Crystal	Case	Method	Remark	Onset of the O K-edge absorption (where the cross-section reaches 0.25 Mb) [eV]	Centroid of the O K-edge absorption (over 528 to 548 eV) [eV]	Peak energy of the O K-edge absorption (1st of 3 peaks) [eV]	Peak energy of the O K-edge absorption (2nd of 3 peaks) [eV]	Peak energy of the O K-edge absorption (3rd of 3 peaks) [eV]
amorphous InGaZnO4 generated with a cooling rate of 3 K/ps	O atom (neighbours Zn at 1.92 Å (which has 4 O), Zn at 1.95 Å (5 O), In at 2.33 Å (5 O)), quenched, defect-free, sample ID 2, 1 eV broadening applied, energy calibrant: measured ZnO peak	r2SCAN with half a core hole	such values missed their lab check; a learned potential made the glass	530.98	538.51	533.8	539.0	544.3